ZrMnAl (Cmcm) | r2SCAN meta-GGA | magnetic moment per atom: 0.00 μB per atom
Ra₂PO₂N₂H (P2₁2₁2₁, #19) | r2SCAN+D4 | crystallographic density Dx: 7.20 g cm⁻³ | energy relative to competing phases: 23 meV per atom
Sn₄ZnPt₅Pd₄Sc₅ (P3m1, #156), (11-20)-oriented surface | r2SCAN meta-GGA | work function φ: 4.34 eV
Cd2TeSe (P-4m2) | r2SCAN+rVV10 | bulk elastic modulus: 48 GPa
ordered Cu₂Cd₀.₅Zn₀.₅GeO₄ (P2, #3), (001)-oriented surface | r2SCAN meta-GGA | E_surf: 0.67 J/m^2
chalcopyrite GaAs₀.₅P₀.₅, Hᵢ center | the study of a defect (r2SCAN, against HSE06's band edges) | defect formation enthalpy at mid-gap EF under the growth conditions most favourable to the defect: 2.31 eV
Rb2Ge2Se5 (I-42m) | r2SCAN+rVV10 | crystallographic density Dx: 3.86 g cm⁻³ | energy relative to competing phases: 46 meV per atom | cohesive energy: 3.35 eV atom⁻¹; vs experimental value: Rb2Ge2Se5 (phase not stated): density 4.04 g/cm³ (calculated from X-ray cell)
K2OsF6 (P-3m1) | r2SCAN meta-GGA (remark: the magnetic order is undecided) | maximum local magnetic moment: 1.04 μ_B | saturation magnetization: 0.00 T | lowest energy among non-FM spin configurations, referenced to FM: -1 meV per magnetic atom
Bi₂SrO₄ (P2₁/m, #11) | a learned potential, on slabs that it relaxed and DFT didn't | average surface energy of the equilibrium crystal shape from slabs relaxed with a machine-learned potential rather than DFT: 0.33 J/m^2 | Wulff area fraction of the main facet family from slabs relaxed with a machine-learning potential but not with DFT: 52 % | flatness of the equilibrium crystal shape from slabs relaxed with a machine-learning potential rather than DFT: 1.94 | equilibrium crystal shape (ECS) elongation from MLFF-relaxed slabs without DFT relaxation: 1.12 | sphericity Ψ of the Wulff construction from slabs optimized with a machine-learned interatomic potential and not with DFT: 0.79
Bi₂Sb₃As₃O₁₂ (Pc, #7) | r2SCAN meta-GGA | magnetic moment per atom: 0.00 μB per atom
1T-MnO₂ | r2SCANh | calculated Eg (direct): 3.53 eV | crystallographic density Dx: 4.38 g cm⁻³ | energy relative to competing phases: 73 meV per atom; vs experimental value: MnO2 (pyrolusite, P42/mnm): density 5.233 g/cm³ (298 K, X-ray cell volume); MnO2 (β, P42/mnm): band gap 0.26 eV
Mg12Zn3ReTe16 (I-43m) | r2SCAN+rVV10 | maximum local magnetic moment: 3.13 μ_B | saturation magnetization: 0.00 T | lowest energy among non-FM spin configurations, referenced to FM: -1 meV per magnetic atom
ordered Hg₀.₅Cd₀.₅Te (I-42m, #121) | HSE06 hybrid DFT | calculated band gap: 1.70 eV
In4As3Te (I-42m) | r2SCAN+rVV10 | calculated band gap: 0.00 eV
K2NiF4-type SnBa₂O₄, K_Ba center | the study of a defect (r2SCAN, against HSE06's band edges, with one trapped carrier's self-interaction removed) | dopant E_form (mid-gap Fermi level): -0.13 eV
Ga₄Cd₆Cu₃LiS₁₄ (C2, #5) | r2SCAN meta-GGA | magnetic moment per atom: 0.00 μB per atom